DFT results

## Zr$_2$HfS$_2$Se$_4$ (#156), +1.5% biaxial strain in the (0001) plane
r²SCAN+rVV10 results
a: 3.792 Å
c-axis length: 18.13 Å
crystal density: 5.447 g/cm³
average nearest-neighbor distance: 2.640 Å
minimum distance from Hf to its nearest neighbors: 2.563 Å
maximum distance from Hf to its first-shell neighbors: 2.688 Å

## YAu3Si2 (P6/mmm)
DFT-HSE06 results
V/N: 18.7 A^3/atom

## kesterite-type Cu$_2$ZnGeTe$_4$, at 6 GPa
PET-OMAD-S (machine-learned potential) results
V/N: 24.5 A^3/atom

## Ba2WGaO6 (Fm-3m)
DFT-r2SCAN results
electronic DOS in a window of about ±0.2 eV centered on the Fermi energy: 0.657 states/eV per atom
Hill shear modulus: 87.10 GPa
Young's modulus (Voigt–Reuss–Hill average): 224.4 GPa
C$_{11}$: 264.8 GPa
C$_{12}$: 132.4 GPa
C$_{44}$: 104.7 GPa

## Fe$_4$Pt$_3$Ni (#12)
DFT-r2SCAN results
magnetization M: 1.79 μB/atom

## La$_3$RhAl$_3$Sn$_2$ (#189)
mBEEF results
remark: doubtful: it includes the strain energy of another functional's geometry
ΔH$_f$: -0.79 eV per atom

## SrPbCl$_6$ (#166)
HSE06+D3 results
theoretical smallest valence-to-conduction band gap at the same k-point: 2.444 eV

## NiBeZn$_2$S$_4$ (#121)
DFT-HSE06 results
largest single-site spin moment (m$_{max}$): 1.409 μ_B

## Pd$_3$Zn (#65), on the lattice of Pd3Au
DFT-PBEsol results
aggregate shear-wave velocity V$_S$: 2.052 km s⁻¹
Debye temperature (elastic): 277.5 K

## ScSi$_2$ (#63), +3% shear strain between [010] and [100]
r²SCAN+D3(BJ) results
electronic DOS in a window of about ±0.2 eV centered on the Fermi energy: 0.347 states/eV per atom
strain energy: 4.063 meV per atom
τ$_{shear}$: 2.609 GPa

## Sn$_6$H$_{16}$O$_4$P$_2$ (#2), +1.5% biaxial strain in the (100) plane
r²SCAN+D3(BJ) results
V/N: 15.4 A^3/atom

## Y$_5$Mo$_2$O$_{12}$ (#12)
DFT-HSE06 results
magnetization M: 0.05 μB/atom

## gamma-MgH2 (Pbcn), -1.6% uniaxial strain along [010]
DFT-HSE06 results
theoretical smallest valence-to-conduction band gap at the same k-point: 4.726 eV
harmonic mean of the directional hole effective masses: 1.016 m0
strain energy: 0.678 meV per atom
uniaxial stress (+ tensile, − compressive): -1.270 GPa

## CoNi$_3$Cu$_4$ (#35)
DFT-HSE06 results
remark: doubtful: the cell isn't fully relaxed
theoretical energy band gap: 0.00 eV

## Ti$_3$MoRu$_2$ (#164)
DFT-r2SCAN results
electronic DOS in a window of about ±0.4 eV centered on the Fermi energy: 0.756 states/eV per atom

## Li$_2$Ba$_7$Cd$_2$P$_{12}$O$_{40}$ (#2)
DFT-PBEsol results
electron effective mass: 1.00 m0